- hexagonal RbCr₂OsO₆ (P6₃22): r2SCAN+U B_0 58 GPa
- monoclinic MnInSi (P2₁): DFT-r2SCAN volume 16.8 Å3/atom
- Ra2Sb (I4/mmm): the RPA on formation and cohesion (on r2SCAN's orbitals) random-phase-approximation (RPA) formation energy -0.88 eV per atom, E_coh (RPA) 2.71 eV per atom
- tetragonal La₂PtGe₂ (P4/mbm): DFT-r2SCAN crystallographic density D_x 9.08 g/cm³, energy above the lowest-energy combination of other phases 139 meV atom⁻¹, cohesive energy (E_coh) 5.23 eV per atom, electronic DOS g(E_F) 0.33 per eV per atom
- hexagonal MoCrRh₆ (P6̄m2): r2SCAN+rVV10 formation energy per atom -0.19 eV per atom
- monoclinic Na₂SnRuO₆ (P2₁/c): DFT-HSE06 calculated electronic band gap 0.75 eV
- tetragonal MnAl₂ (I4/mmm), double counting: fixed, bands: r2scan, kelvin: 600: r2SCAN+DMFT at 600 K with a fixed double counting share of the density of states projected onto magnetic ions at the poorer gap edge in dynamical mean-field theory (0 if there is no gap or a wide band sets it) 0.00 %
- tetragonal sodium borofluoride (P4/nmm): r2SCAN+rVV10 formation energy per atom -3.10 eV per atom [lab value: NaBF4 (Cmcm): formation enthalpy = -1844.7 kJ/mol (298 K)]
- InAlSnO4 (P4/nmm): r2SCAN+rVV10 calculated electronic band gap 1.97 eV
- trigonal V₉GaSn₂ (P3̄c1): DFT-r2SCAN volume 15.2 Å3/atom
- CoHfS3 (P21/m): r2SCAN+rVV10 crystallographic density D_x 5.31 g/cm³, energy above the lowest-energy combination of other phases 83 meV atom⁻¹, cohesive energy (E_coh) 5.38 eV per atom
- trigonal copper monoxide (P3₁21): r2SCAN+U crystallographic density D_x 6.81 g/cm³, energy above the lowest-energy combination of other phases 81 meV atom⁻¹ [lab value: CuO (monoclinic, C2/c): density = 6.4 g/cm³ (298 K)]